Task: estimate the r2SCAN+rVV10 result for Ir3Pt2P2 (space group Pmmn).
Answer: net magnetic moment 0.0 μB/atom

Task: estimate the r²SCAN result for Na2Rh2Cd2B (space group I4/mmm).
Answer: density 5.90 g/cm³, energy above competing phases 62 meV/atom, cohesive energy 3.23 eV/atom and states at Fermi level 0.21 per eV per atom

Q: What does r²SCAN give for Ti2RuO (space group C2/m)?
A: The volume is 13 Å³/atom.

Task: estimate the r²SCAN result for Mn6AlSi (space group P4/mmm).
Answer: density 6.30 g/cm³, energy above competing phases 1 meV/atom, cohesive energy 3.69 eV/atom and states at Fermi level 0.55 per eV per atom

Task: estimate the r²SCAN result for Co2PdSb2 (space group Immm).
Answer: density 8.15 g/cm³, energy above competing phases 311 meV/atom, cohesive energy 3.63 eV/atom and states at Fermi level 0.75 per eV per atom

Q: What does derived from diffusion Monte Carlo on cohesion (with LDA's fixed nodes) and from the RPA on formation and cohesion (on r2SCAN's orbitals) give for BeAs2O6 (space group C2)?
A: The shortfall of the RPA's cohesive energy is 0.22 eV per atom.

Q: What does r2SCAN+rVV10 give for Cu2ZnAs2 (space group P3m1)?
A: The volume is 17 Å³/atom.

Q: What does r2SCAN+rVV10 give for Sc3MgPtP5 (space group P63mc)?
A: The net magnetic moment is 0.0 μB/atom.

Q: What does r2SCAN+U give for MnScO3 (space group P-1)?
A: The net magnetic moment is 0.0 μB/atom.

Q: What does HSE give for MgZnSe2 (space group R3m)?
A: The calculated least direct gap is 2.68 eV and the density is 4.15 g/cm³.

Q: What does r²SCAN give for Mn2FeP (space group Pmmm)?
A: The shear modulus is 68 GPa and the Young's modulus is 169 GPa.

Q: What does r²SCAN give for SrCuIn5 (space group Cmcm) (spin polarisation off)?
A: The density is 6.71 g/cm³, the cohesive energy is 2.83 eV/atom and the states at Fermi level is 0.269 per eV per atom.

Task: estimate the r2SCAN+rVV10 result for MoAu5P4 (space group Cmc21).
Answer: calculated band gap 0.0 eV

Task: estimate the r2SCAN+rVV10 result for AlNbMoO7 (space group P21212).
Answer: volume 11 Å³/atom

Task: estimate the r2SCAN+rVV10 result for SbSiTe4 (space group P-1).
Answer: calculated band gap 0.6 eV

Task: estimate the r²SCAN result for Ba2CuCoN2 (space group P21/c).
Answer: calculated least direct gap 0.28 eV